{"compound": "a-In-Zn-O (cation ratio In:Zn = 2:1)", "system": "In atom (bonded to 6 O; 3.94 Å from the defect) at interstitial H (charge +1; as a hydroxyl; nearest metals Zn at 2.4 Å, Zn at 2.5 Å, In at 2.6 Å, Zn at 2.6 Å and Zn at 3.0 Å)", "method": "HSE06 on r2SCAN geometries", "remark": "such values missed their lab check, which had only other elements; a learned potential made the glass", "¹¹⁵In C_Q [MHz]": -243}
{"compound": "amorphous In-Ga oxide (In:Ga = 2:1)", "system": "In atom (bonded to 6 O; to 7 O without the defect; 2.36 Å from the defect) at an O vacancy (charge 0; the missing O was bonded to 1 In and 2 Ga; nearest metals Ga at 1.7 Å, Ga at 2.0 Å, In at 2.4 Å, In at 2.9 Å and Ga at 3.7 Å)", "method": "HSE06 on r2SCAN geometries", "remark": "such values missed their lab check, which had only other elements; a learned potential made the glass; it may ionize in a larger cell", "¹¹⁵In C_Q [MHz]": -185}
{"compound": "a-InGaZnO (In:Ga:Zn = 2:1:1)", "system": "In atom (bonded to 6 O; 2.74 Å from the defect) at interstitial H (charge +1; as a hydroxyl; nearest metals Zn at 2.5 Å, In at 2.5 Å, Ga at 2.7 Å, In at 2.7 Å and In at 2.9 Å)", "method": "DFT-r2SCAN", "remark": "such values missed their lab check, which had only other elements; a learned potential made the glass; includes a lasting rearrangement of the glass", "¹¹⁵In C_Q [MHz]": 175, "ηQ": 0.42}
{"compound": "a-InGaZnO (In:Ga:Zn = 2:3:1)", "system": "In atom (bonded to 6 O; 3.58 Å from the defect) at interstitial H (charge +1; as a hydroxyl; nearest metals Ga at 2.4 Å, Ga at 2.5 Å, Ga at 3.2 Å, Ga at 3.2 Å and In at 3.5 Å)", "method": "HSE06 on r2SCAN geometries", "remark": "such values missed their lab check, which had only other elements; a learned potential made the glass; includes a lasting rearrangement of the glass", "¹¹⁵In C_Q [MHz]": -282}
{"compound": "a-InGaZnO (In:Ga:Zn = 5:1:3)", "system": "In atom (bonded to 5 O; 3.66 Å from the defect) at interstitial H (charge -1; as H on metal; nearest metals In at 1.8 Å, In at 1.9 Å, Zn at 2.7 Å, Zn at 3.4 Å and In at 3.4 Å)", "method": "HSE06 on r2SCAN geometries", "remark": "such values missed their lab check, which had only other elements; a learned potential made the glass; usually not the lowest form at this charge; includes a lasting rearrangement of the glass", "¹¹⁵In C_Q [MHz]": -194}
{"compound": "a-InGaZnO (In:Ga:Zn = 3:1:1)", "system": "In atom (bonded to 5 O; to 6 O without the defect; 2.73 Å from the defect) at an O vacancy holding one H (charge +1; as H on metal; the missing O was bonded to 2 In and 2 Zn; nearest metals Zn at 1.7 Å, Zn at 1.8 Å, In at 2.5 Å, In at 2.7 Å and Zn at 3.6 Å)", "method": "HSE06 on r2SCAN geometries", "remark": "such values missed their lab check, which had only other elements; a learned potential made the glass", "¹¹⁵In C_Q [MHz]": 184}
{"compound": "a-In-Zn-O (cation ratio In:Zn = 1:1)", "system": "In atom (bonded to 5 O at 2.09 to 2.19 Å), pristine, quenched model 6", "method": "DFT-r2SCAN", "remark": "such values missed their lab check, which had only other elements; a learned potential made the glass", "¹¹⁵In C_Q [MHz]": 325, "ηQ": 0.07}
{"compound": "In₂O₃ in the amorphous state", "system": "In atom (bonded to 6 O; 3.31 Å from the defect) at interstitial H (charge -1; as a hydroxyl; nearest metals In at 2.5 Å, In at 2.6 Å, In at 2.8 Å, In at 2.9 Å and In at 3.3 Å)", "method": "LAK on r2SCAN geometries", "remark": "such values missed their lab check, which had only other elements; a learned potential made the glass; it may ionize in a larger cell; metals trap two of the electrons, and in HSE06 such forms are almost never as stable as charge +1; the sign means little, as η is near 1", "¹¹⁵In C_Q [MHz]": 204}
{"compound": "a-InGaZnO (In:Ga:Zn = 1:1:4)", "system": "In atom (bonded to 5 O; to 6 O without the defect; 3.49 Å from the defect) at interstitial H (charge -1; as a hydroxyl; nearest metals Zn at 2.4 Å, Ga at 2.6 Å, Zn at 2.6 Å, Ga at 2.7 Å and Zn at 2.8 Å)", "method": "HSE06 on r2SCAN geometries", "remark": "such values missed their lab check, which had only other elements; a learned potential made the glass; the structure isn't a minimum in HSE06; it may ionize in a larger cell; metals trap two of the electrons, and in HSE06 such forms are almost never as stable as charge +1; includes a lasting rearrangement of the glass", "¹¹⁵In C_Q [MHz]": 407}
{"compound": "a-InGaZnO (In:Ga:Zn = 3:2:1)", "system": "In atom (bonded to 6 O; 3.94 Å from the defect) at interstitial H (charge +1; as a hydroxyl; nearest metals Ga at 2.4 Å, In at 2.6 Å, Ga at 2.7 Å, Ga at 3.1 Å and Ga at 3.2 Å)", "method": "LAK on r2SCAN geometries", "remark": "such values missed their lab check, which had only other elements; a learned potential made the glass; includes a lasting rearrangement of the glass", "¹¹⁵In C_Q [MHz]": -142}
{"compound": "amorphous In-Ga-Zn oxide (In:Ga:Zn = 10:1:1)", "system": "In atom (bonded to 5 O; 3.85 Å from the defect) at interstitial H (charge -1; as a hydroxyl; nearest metals In at 2.4 Å, In at 2.7 Å, In at 2.8 Å, Ga at 2.9 Å and In at 3.4 Å)", "method": "LAK on r2SCAN geometries", "remark": "such values missed their lab check, which had only other elements; a learned potential made the glass; the structure isn't a minimum in HSE06; it may ionize in a larger cell; metals trap two of the electrons, and in HSE06 such forms are almost never as stable as charge +1; includes a lasting rearrangement of the glass", "¹¹⁵In C_Q [MHz]": -188}
{"compound": "a-InGaZnO (In:Ga:Zn = 4:1:1)", "system": "In atom (bonded to 5 O at 2.01 to 2.19 Å), pristine, quenched model 7", "method": "HSE06 on r2SCAN geometries", "remark": "such values missed their lab check, which had only other elements; a learned potential made the glass", "¹¹⁵In C_Q [MHz]": 306}
{"compound": "a-In-Zn-O (cation ratio In:Zn = 1:5)", "system": "In atom (bonded to 5 O; 3.62 Å from the defect) at interstitial H (charge -1; as H on metal; nearest metals Zn at 1.7 Å, Zn at 1.8 Å, Zn at 2.2 Å, Zn at 2.7 Å and Zn at 2.7 Å)", "method": "LAK on r2SCAN geometries", "remark": "such values missed their lab check, which had only other elements; a learned potential made the glass; usually not the lowest form at this charge", "¹¹⁵In C_Q [MHz]": -181}
{"compound": "a-In-Zn-O (cation ratio In:Zn = 5:1)", "system": "In atom (neighbours O at 2.02, 2.12, 2.15, 2.17 and 2.20 Å; nearest metal In at 3.17 Å; 2.36 Å from the defect) at an O vacancy (charge +2; the missing O was bonded to 4 In; nearest metals In at 2.2 Å, In at 2.2 Å, In at 2.4 Å, In at 2.4 Å and In at 3.0 Å)", "method": "HSE06 on r2SCAN geometries", "remark": "such values missed their lab check, which had only other elements; a learned potential made the glass; the sign means little, as η is near 1", "¹¹⁵In C_Q [MHz]": 220, "ηQ": 0.95}
{"compound": "a-InGaZnO (In:Ga:Zn = 2:1:2)", "system": "In atom (bonded to 5 O; 3.92 Å from the defect) at an O vacancy holding one H (charge +1; as H on metal; the missing O was bonded to 2 In and 1 Zn; nearest metals In at 2.1 Å, Zn at 2.5 Å, Zn at 2.6 Å, In at 2.7 Å and Zn at 3.2 Å)", "method": "DFT-r2SCAN", "remark": "such values missed their lab check, which had only other elements; a learned potential made the glass", "¹¹⁵In C_Q [MHz]": 268, "ηQ": 0.42}
{"compound": "a-In-Ga-O (cation ratio In:Ga = 3:1)", "system": "In atom (bonded to 6 O; 3.88 Å from the defect) at an O vacancy (charge 0; the missing O was bonded to 2 In and 2 Ga; nearest metals Ga at 1.7 Å, In at 2.3 Å, Ga at 2.4 Å, In at 2.5 Å and Ga at 3.5 Å)", "method": "HSE06 on r2SCAN geometries", "remark": "such values missed their lab check, which had only other elements; a learned potential made the glass; the structure isn't a minimum in HSE06; it may ionize in a larger cell", "¹¹⁵In C_Q [MHz]": -272}